{"compound": "Sc3CuO(110)", "space_group": "Cmcm", "system": "9.4 Å film", "method": "DFT-r2SCAN", "work function [eV]": 3.14}